{"compound": "pristine hexagonal La2O3(0001)", "system": "reaction La* + 3 HCOOH(g) → La vacancy holding 3 H + La(HCOO)3(g) at a top La atom (originally bonded to 6 O), 1.20 nm² cell", "method": "r2SCAN+rVV10", "remark": "this method missed its lab check on which materials etch", "overall reaction energy per atom removed [eV]": -1.37}
{"compound": "F-covered bixbyite In2O3(111) with 3.4 F atoms per nm²", "system": "reaction In* + 3 F* + SiI4(g) → In vacancy + InF2I(g) + SiFI3(g) at a top In atom (originally bonded to 3 O and 3 F), 1.78 nm² cell", "method": "rev-vdW-DF2//r2SCAN+rVV10", "remark": "r2SCAN+rVV10 missed its lab check on which materials etch", "overall reaction energy per atom removed [eV]": 4.02}
{"compound": "surface-fluorinated monoclinic ZrO2(-111) (F coverage: 18.0 atoms/nm²)", "system": "reaction Zr* + 4 F* + 3 SiH4(g) → Zr vacancy + ZrH3F(g) + 3 SiH3F(g) at a top Zr atom (originally bonded to already come out onto the surface, 6.4 Å from its site, and has 6 F), in a rebuilt form of the surface, 1.33 nm² cell", "method": "rev-vdW-DF2//r2SCAN+rVV10", "remark": "r2SCAN+rVV10 missed its lab check on which materials etch; the surface has many rebuilt forms, and lower ones may exist; the surface is metastable, as it has a lower form", "overall reaction energy per atom removed [eV]": 5.71}
{"compound": "β-ZrF4(100) with one added ZrF4 unit", "system": "reaction Zr* + 4 F* + 2 NH3(g) → ZrF4(NH3)2(g) at the added Zr atom (originally bonded to 6 F), 1.54 nm² cell", "method": "rev-vdW-DF2//r2SCAN+rVV10", "remark": "not checked against measurements", "overall reaction energy per atom removed [eV]": -0.34}